DFT results

At the v2-sregTM level, the (11-20) hexagonal Ti4C2AsP surface (space group P-6m2, #187) (film 4.7 angstroms in thickness) (remark: doubtful) shows a D(E) averaged from about 0.2 eV below to about 0.2 eV above EF of 0.481 states/eV per atom.
According to optPBE-vdW, trigonal TiRhZn (space group P-3m1, #164) has a D(E) averaged from about 0.2 eV below to about 0.2 eV above EF of 0.602 states/eV per atom.
At the PBE0@PBE level, Sr substituting for Ba in Ba2HfZrO6 (space group Fm-3m) (1 in 8) shows a calculated largest gap near EF of 5.899 eV and a calculated energy separation between the highest filled and lowest empty states of 5.899 eV.
At the PBEsol level, a Hf_Zr center (next to 4 Au, 4 In and 4 Zr) in tetragonal Zr3Au2In (space group P4/mmm, #123) (1 of 12 replaced) shows a D(E) averaged from about 0.4 eV below to about 0.4 eV above EF of 0.877 states/eV per atom.